gaseous (CF3)2CO, name: hexafluoroacetone / r²SCAN-D4//ωB97X-D3(BJ) (remark: not checked against measurements) / vertical electron affinity 0.64 eV / first VDE of the corresponding monoanion 2.21 eV